With r2SCAN+D3(BJ), we obtain for Li2SrPbSb2 in P-3m1 a direction-averaged hole mass m_h (harmonic mean) of 0.251 m0 and a median of the energy distribution of optical transitions of 2.213 eV.
Calculations on Cu2SiSTeSe in P21 with GGA-PBEsol yield a direction-averaged hole mass m_h (harmonic mean) of 0.548 m0, a VRH shear modulus G of 30.88 GPa, a polycrystalline Young's modulus (Hill) of 81.37 GPa, a ν (Hill average) of 0.318 and a longitudinal wave velocity of the polycrystalline aggregate of 4.673 km/s.
With OFR2, we obtain for Ag4TeS7 in P1 (remark: doubtful) a direction-averaged hole mass m_h (harmonic mean) of 0.770 m0.
With r²SCAN, we obtain for Ag2ZnSiSe3S in P1 a direction-averaged hole mass m_h (harmonic mean) of 0.877 m0, a highest Γ-point phonon frequency of the simulation cell of 466.0 1/cm and a ΔE_mix vs. I-4 Ag2ZnSiSe4 and I-4 Ag2ZnSiS4 of 2.643 meV/atom.
Calculations on K2H2Te in C2/c with PBEsol+SOC (remark: doubtful) yield a direction-averaged hole mass m_h (harmonic mean) of 1.822 m0.
Calculations on ordered Ga2S2Te0.5Se0.5 in Imm2 with LDA (remark: doubtful) yield a direction-averaged hole mass m_h (harmonic mean) of 0.529 m0.
With WC, we obtain for MgGeN2O8 in C2/m (remark: doubtful) a direction-averaged hole mass m_h (harmonic mean) of 1.896 m0.
With GGA-PBEsol, we obtain for LiIrSe2 in R-3m a direction-averaged hole mass m_h (harmonic mean) of 0.958 m0, a VRH shear modulus G of 26.08 GPa, a polycrystalline Young's modulus (Hill) of 68.42 GPa, an elastic constant C11 of 152.4 GPa and an elastic constant C12 of 60.75 GPa.
With optB88-vdW+U, we obtain for CoIr3Sb4TeSe3 in R3 a direction-averaged hole mass m_h (harmonic mean) of 0.394 m0.
Calculations on AuInS2 in R-3m with LDA (remark: doubtful) yield a direction-averaged hole mass m_h (harmonic mean) of 0.577 m0.
Calculations on ordered CsSnBr2Cl0.5I0.5 in Amm2 with EV93 yield a direction-averaged hole mass m_h (harmonic mean) of 0.156 m0.
With GGA-PBEsol, we obtain for MgHfF6 in C2/m (remark: doubtful) a direction-averaged hole mass m_h (harmonic mean) of 3.429 m0.
Calculations on NaLiK2S2 in C2 with r²SCAN yield a direction-averaged hole mass m_h (harmonic mean) of 1.099 m0.
Calculations on AgInSe2O8 in C2/m with HSE06 (remark: doubtful) yield a direction-averaged hole mass m_h (harmonic mean) of 3.490 m0.
Calculations on ordered Sr0.5Ca0.5GeTe0.5S1.5 in Pm with r2SCAN+rVV10 yield a direction-averaged hole mass m_h (harmonic mean) of 1.145 m0.
With LDA, we obtain for ordered GaAs0.8P0.2 in Imm2 a direction-averaged hole mass m_h (harmonic mean) of 0.088 m0.
With SG4, we obtain for RbTl3Si2Se6 in P1 a direction-averaged hole mass m_h (harmonic mean) of 1.164 m0.
Calculations on Cs2Sn2O3 in R-3m with GAM yield a direction-averaged hole mass m_h (harmonic mean) of 0.278 m0, a VRH shear modulus G of 15.30 GPa, a polycrystalline Young's modulus (Hill) of 36.70 GPa, an elastic constant C11 of 68.53 GPa and an elastic constant C12 of 18.06 GPa.
With r²SCAN, we obtain for ordered GaP0.25As0.25Sb0.5 in Pmm2 a direction-averaged hole mass m_h (harmonic mean) of 0.100 m0.
Calculations on AgCuAl2O4 in P-6m2 with r²SCAN (remark: doubtful) yield a direction-averaged hole mass m_h (harmonic mean) of 6.457 m0.
Calculations on MgIn2GeN4 in I-42m with GGA-PBEsol yield a direction-averaged hole mass m_h (harmonic mean) of 0.271 m0, a VRH shear modulus G of 65.57 GPa, a polycrystalline Young's modulus (Hill) of 170.8 GPa, an elastic constant C11 of 203.4 GPa and an elastic constant C12 of 110.8 GPa.
With r²SCAN, we obtain for Sr2YAgTe4 in P2/m a direction-averaged hole mass m_h (harmonic mean) of 0.451 m0.
With r²SCAN, we obtain for NaAgYInI6 in R3 a direction-averaged hole mass m_h (harmonic mean) of 1.753 m0, a highest Γ-point phonon frequency of the simulation cell of 157.8 1/cm and a ΔE_mix vs. R3 Na2YInI6 and R3 Ag2YInI6 of 1.342 meV/atom.
With HISS, we obtain for CuLu3Sb2Te2 in P-4m2 (remark: doubtful) a direction-averaged hole mass m_h (harmonic mean) of 0.933 m0.
Calculations on BaSr2Cd2O5 in C2/m with HISS+SOC (remark: doubtful) yield a direction-averaged hole mass m_h (harmonic mean) of 1.601 m0.
Calculations on GaAl3As3Sb in Amm2 with HISS yield a direction-averaged hole mass m_h (harmonic mean) of 0.241 m0, a VRH shear modulus G of 44.58 GPa, a polycrystalline Young's modulus (Hill) of 111.1 GPa, a ν (Hill average) of 0.246, a theoretical Vickers hardness (H_v, empirical model) of 6.731 GPa and a longitudinal wave velocity of the polycrystalline aggregate of 5.568 km/s.
Calculations on InGeO3 in P-31m with LDA yield a direction-averaged hole mass m_h (harmonic mean) of 0.798 m0.
With GGA-PBEsol, we obtain for CsZnTlF4 in I4mm a direction-averaged hole mass m_h (harmonic mean) of 1.637 m0, a VRH shear modulus G of 9.45 GPa, a polycrystalline Young's modulus (Hill) of 25.72 GPa, an elastic constant C11 of 62.46 GPa and an elastic constant C12 of 24.85 GPa.
With LDA, we obtain for Ba2CaPbTe4 in P2/m a direction-averaged hole mass m_h (harmonic mean) of 0.481 m0.
With r²SCAN, we obtain for SrSnF6 in R-3 (remark: doubtful) a direction-averaged hole mass m_h (harmonic mean) of 7.872 m0.
With TASK, we obtain for Sr2CdBiSb in Cmc21 a direction-averaged hole mass m_h (harmonic mean) of 0.268 m0.
With GGA-PBEsol, we obtain for ordered Mg0.2Zn0.8O in I-4m2 a direction-averaged hole mass m_h (harmonic mean) of 0.634 m0, a VRH shear modulus G of 40.87 GPa, a polycrystalline Young's modulus (Hill) of 111.7 GPa, an elastic constant C11 of 215.1 GPa and an elastic constant C12 of 79.70 GPa.